First-principles data

Si at the (11-22)[1-100] symmetric tilt boundary in hexagonal close-packed Ru, substitutional solute on the Ru site, 4.23 atoms nm⁻² by r2SCAN → nearest-neighbour Si–Ru spacing (minimum) 2.46 Å, Bader partial charge on the Si solute 0.42 e, grain boundary expansion relative to the clean boundary, measured along the boundary normal -0.05 Å
Si substituting for Al at the Σ3 (111)[1-10] symmetric tilt grain boundary in CsCl-type RuAl, solute coverage 1.62 atoms/nm² by r2SCAN (remark: the solute's site lies off the boundary plane) → nearest-neighbour Si–Ru spacing (minimum) 2.40 Å, nearest-neighbour Si–Al spacing (minimum) 3.00 Å, Bader partial charge on the Si solute 0.63 e, grain boundary expansion relative to the clean boundary, measured along the boundary normal 0.00 Å